First-principles data

r2SCAN gives vacancy-assisted palladium migration in orthorhombic Ni2Si in No. 62 (Ni sublattice, paired with V_Ni, lattice parameters b < a < c) (remark: not checked against measurements; activation energies built on it missed their lab check) a diffusion barrier along [010] of 1.46 eV, an upper estimate of the hopping barrier for two-dimensional migration within the (100) plane of 1.49 eV, an upper bound on the migration barrier for three-dimensional diffusion of 1.66 eV and an E_saddle,max (solute hops) − E_min (solute–vacancy pair) of 0.92 eV. r2SCAN predicts that gold diffusing interstitially in tetragonal ZrSiO4 in No. 141 (path: the lowest for long-range travel along one line, charge +1) (remark: not checked against measurements) has a diffusion energy barrier of 0.19 eV, an activation volume for migration (positive when the barrier increases with pressure) of 0.0 Å3, a biaxial strain sensitivity of the activation energy for migration, (001) plane, tension positive of -18 meV/% and a slope of the hopping barrier versus tensile strain for uniaxial loading along [100] of -8 meV/%. r2SCAN gives diffusion of the substitutional Zn–Ru-vacancy pair along the Σ3 (112)[1-10] STGB of CsCl-type RuAl (remark: not checked against measurements; a path might leave an antisite behind) a migration energy barrier in the [11-1] direction of 3.15 eV, an excess migration barrier over bulk for the easiest direction of 0.14 eV and a migration barrier in the easiest direction minus the bulk's, plus the segregation energy of -0.51 eV. RPBE on r2SCAN geometries gives Y migration by the vacancy mechanism in CuAl2 in I4/mcm (on Al's site, paired with a vacancy of Al) (remark: not checked against measurements; an upper bound; activation energies built on it missed their lab check) an Em in the (110) plane of 1.97 eV, an upper bound on the migration barrier for three-dimensional diffusion of 2.31 eV and an E_saddle,max (solute hops) − E_min (solute–vacancy pair) of 1.70 eV. PBEsol predicts that diffusion of the pair of substitutional Pt and a vacancy on Ni sites in bulk CsCl-type NiAl (remark: not checked against measurements) has an energy barrier for migration of 2.91 eV. PBEsol predicts that diffusion of the pair of substitutional P and a vacancy on Al sites in bulk L12 Al3Sc (remark: not checked against measurements) has an energy barrier for migration of 1.14 eV. RPBE on r2SCAN geometries predicts that vacancy-assisted lithium migration in cubic W in No. 223 (W-site substitutional–vacancy pair, vacancy also on the W site) (remark: not checked against measurements) has a diffusion barrier along [010] of 2.48 eV, an upper bound on the migration barrier for three-dimensional diffusion of 2.51 eV, an E_saddle,max (solute hops) − E_min (solute–vacancy pair) of 1.98 eV and a vacancy–solute binding energy, positive for attraction of 0.18 eV. HSE06 gives Cr migration by the interstitial mechanism in bixbyite In2O3 in Ia-3 (path: the lowest for long-range travel, charge +3) (remark: depends on the cell's size; not checked against measurements) a diffusion energy barrier of 1.59 eV. PBEsol gives helium diffusing interstitially in alpha-Ti in No. 194 (path: the lowest for long-range travel) a diffusion energy barrier of 0.33 eV. RPBE gives Si vacancy in MoSi2 in I4/mmm (remark: the same calculation in r2SCAN missed its lab check on diffusion in compounds) an Em in the basal plane of 0.52 eV and a c-axis migration barrier of 1.11 eV. RPBE on r2SCAN geometries predicts that titanium diffusing interstitially in tetragonal Ta4N5 in No. 87 (remark: not checked against measurements) has a diffusion barrier along [001] of 4.89 eV, an upper bound on the migration barrier for three-dimensional diffusion of 5.05 eV and a highest saddle-point energy along the Ti diffusion path relative to bulk Ti of 4.14 eV. RPBE gives diffusion of the pair of substitutional S and a vacancy on Ni sites along the (111) twin boundary in MnP-type NiSi (remark: not checked against measurements; a lower path may exist) a migration energy barrier in the [1-10] direction of 2.24 eV, an in-plane migration barrier perpendicular to [1-10] of 2.24 eV, an excess migration barrier over bulk for the easiest direction of 0.40 eV and a migration barrier in the easiest direction minus the bulk's, plus the segregation energy of -0.69 eV. PBEsol on r2SCAN geometries predicts that vacancy-assisted zirconium migration in orthorhombic IrSi in No. 62 (Ir sublattice, paired with V_Ir, lattice parameters b < a < c) (remark: not checked against measurements; activation energies built on it missed their lab check) has a diffusion barrier along [010] of 2.63 eV, an upper bound on the migration barrier for three-dimensional diffusion of 3.30 eV and an E_saddle,max (solute hops) − E_min (solute–vacancy pair) of 2.63 eV. PBEsol gives diffusion of the Si vacancy along the Σ9 (221)[1-10] symmetric tilt grain boundary in fluorite CoSi2 (remark: not checked against measurements) a migration energy barrier in the [1-10] direction of 1.53 eV, a migration energy barrier in the [11-4] direction of 1.94 eV, an excess migration barrier over bulk for the easiest direction of -0.20 eV and a migration barrier in the easiest direction minus the bulk's, plus the segregation energy of -1.65 eV. RPBE gives diffusion of the interstitial F along the Σ5 (310)[001] symmetric tilt grain boundary in CsCl-type RhAl (remark: not checked against measurements) a migration energy barrier in the [001] direction of 0.75 eV, a migration energy barrier in the [1-30] direction of 2.75 eV, an excess migration barrier over bulk for the easiest direction of 0.22 eV and a migration barrier in the easiest direction minus the bulk's, plus the segregation energy of -2.60 eV. PBEsol gives diffusion of the interstitial H along the coincidence interface of NiAl(110) with N-terminated wurtzite AlN(000-1) (near-coincidence 8:11 cell, rotated through 12.4°, AlN layer under 3.7% and -2.7% in-plane strain) (remark: the same calculation in r2SCAN missed its lab check; an idealized interface) a migration energy barrier in the [001] direction of 0.94 eV, a migration energy barrier in the [1-10] direction of 0.74 eV, an excess migration barrier over bulk for the easiest direction of 0.18 eV and a migration barrier in the easiest direction minus the bulk's, plus the segregation energy of -0.63 eV.